Calculated properties

Compound  Symmetry  Case  Functional  Remark  Result
β-Ga2O3  C2/m  W on Ga's site, charge +1, spin 1, on the Ga site with 6 O at a mean 2.00 Å, about C1 symmetry, nucleus: Ga with 6 O at 1.91 to 2.13 Å, 3.13 Å from the atom with the most spin  DD-PBE0 on HSE06 geometries  the isotropic part lacks core polarization  isotropic hf interaction constant a of ⁶⁹Ga 95.8 MHz; b(⁶⁹Ga) (axial hf term, A∥ = a + 2b) 1.49 MHz
the aqueous oxidation of the In-As bond of In(OH)2(H2O)-AsH2 (a cluster model of InAs) by H2O2  -  no further explicit waters, etchant at 1 mol/L, multistep oxidation  DLPNO-CCSD(T)/CBS//B3LYP-D4 plus ωB97M-V/SMD solvation  this method missed its lab check; B3LYP-D4 and ωB97M-V disagree, so the saddle may be misplaced; the metal has fewer neighbors than in many solids, so may react far more easily than its film; the metal may hold too few waters; ωB97M-V's barriers on metals are below measured ones  Gibbs free energy barrier at 25 °C (largest rise from the reactants or any preceding minimum) 102.4 kJ mol⁻¹; log10 of the reaction rate per bond in 1/s from the Eyring equation at 25 °C with 1 M etchant -5.1